DFT results

[DD-PBE0 on HSE06 geometries] C in Fd-3m, no. 227, S(C)–Mg(C) complex, charge +1, spin 1/2, about C3v symmetry, nucleus: C with 4 C at 1.51 to 1.55 Å, 2.31 Å from the atom with the most spin, mean of 6 alike: isotropic HFCC for ¹³C = 7.97 MHz, b(¹³C) (where A∥ = a + 2b) = 1.37 MHz, Voronoi spin population of the atom = 0.010 electrons
[HSE06 hybrid DFT] 3C-SiC in F-43m, no. 216, Be(Si) center, 3C polytype, charge -1, spin 1/2, about C3v symmetry, nucleus: C with 4 Si at 1.88 to 1.90 Å, 2.95 Å from the atom with the most spin, mean of 3 alike: isotropic HFCC for ¹³C = 14.4 MHz, b(¹³C) (where A∥ = a + 2b) = 4.86 MHz, Voronoi spin population of the atom = 0.044 electrons, site-projected net spin of s character (PAW sphere) = 0.003 electrons, p-orbital spin population in the atom's PAW sphere = 0.026 electrons